Simulation summary

Crystal & Case & Theory & Remark & Average E$_{ads}$ at 10.8 adsorbates/nm², negative for exothermic adsorption [eV] \\
\hline
AlCl/Ni$_{2}$Al$_{3}$(10$\bar{1}$1) adlayer system with Al termination & slab cell with a surface area of 1.21 nm² & optB88-vdW//rev-vdW-DF2 & not checked against measurements; at best metastable in rev-vdW-DF2 & -1.72 \\